At the r2SCAN+rVV10 level, ordered SnTe0.5Se1.5 (space group Pm) (at T = 300 K) shows a median group velocity v_g of the heat carriers in the direction of maximum thermal conductivity of 1.9 km/s and a median lifetime of heat-carrying phonons along the direction of highest thermal conductivity of 11 ps.